{"formula": "Rb4Np3O10", "sg": "I4/mmm", "xc": "r2SCAN+U", "Np 6d partial density of states at the Fermi level per eV per Np atom": 0.010, "Np 5f partial density of states at the Fermi level per eV per Np atom": 0.42, "O 2p partial density of states at the Fermi level per eV per O atom": 0.019}
{"formula": "Y2Rh3Ge", "sg": "R-3m", "xc": "DFT (r2SCAN)", "optical dielectric constant (real part, 633 nm)": -1.3, "ε2 at 633 nm": 25}
{"formula": "CoW2Cl10", "sg": "Cc", "xc": "r2SCAN+U+rVV10", "Vzz(Co) [×10²¹ V/m²]": 8.61, "quadrupole asymmetry parameter for cobalt": 0.17, "Co quadrupolar coupling constant CQ (absolute value) [MHz]": 87.5, "highest nuclear quadrupole resonance frequency of cobalt [MHz]": 18.7}
{"formula": "BaSr2MnS4", "sg": "Cmcm", "xc": "r2SCAN+rVV10", "density of states effective mass for electrons [m0]": 0.74, "CB effective density of states at 300 K [cm⁻³]": 1.6e+19, "separation between the lowest conduction band and the next one of the same spin [eV]": 0.10, "hole effective mass mh* [m0]": 2.0, "density-of-states mass md* for holes [m0]": 3.6, "effective density of states in the valence band at 300 K [cm⁻³]": 1.7e+20}
{"formula": "EuPt2Si2", "sg": "I4/mmm", "xc": "DFT (r2SCAN)", "dip position in the reflection spectrum [nm]": 390, "reflectivity at the dip [%]": 31}
{"formula": "BaPdPt2Ga4", "sg": "R-3m", "xc": "DFT (r2SCAN)", "interband imaginary permittivity ε″ at 0.5 eV": 56, "interband imaginary permittivity ε″ at 0.75 eV": 53, "interband imaginary permittivity ε″ at 1 eV": 32, "interband imaginary permittivity ε″ at 1.25 eV": 24, "interband imaginary permittivity ε″ at 1.5 eV": 20, "interband imaginary permittivity ε″ at 2 eV": 13}
{"formula": "C12H12ClNO2S3", "sg": "P-1", "xc": "r2SCAN+rVV10 shifted to the HSE06 gap", "theoretical onset–gap separation (E_onset − E_gap) [eV]": 0.24, "photon energy hν at the 10 per micron onset of direct absorption [eV]": 2.86, "absorption coefficient at 589 nm from direct transitions [per μm]": 0.00, "ideal PCE at 0.5 μm absorber thickness (direct transitions only) [%]": 7.1}
{"formula": "Zr2Cu5Zn12", "sg": "R-3m", "xc": "DFT (r2SCAN)", "interband imaginary permittivity ε″ at 0.5 eV": 134, "interband imaginary permittivity ε″ at 0.75 eV": 73, "interband imaginary permittivity ε″ at 1 eV": 45, "interband imaginary permittivity ε″ at 1.25 eV": 29, "interband imaginary permittivity ε″ at 1.5 eV": 20, "interband imaginary permittivity ε″ at 2 eV": 15}